DFT results

1. Sc₃In₂N₅ in R-3m, -1.5% biaxial strain in the (0001) plane: PET-MAD-S 1.6 (machine-learned potential) strain energy 7.866 meV atom⁻¹, average of the two in-plane principal stresses (tension taken as positive) -7.280 GPa
2. Cu₄BiAs₃S₄ in Pm, +1.6% biaxial strain in the (001) plane, other dimensions held: SevenNet-l3i5 (machine-learned potential) strain energy 4.142 meV atom⁻¹, average of the two in-plane principal stresses (tension taken as positive) 1.929 GPa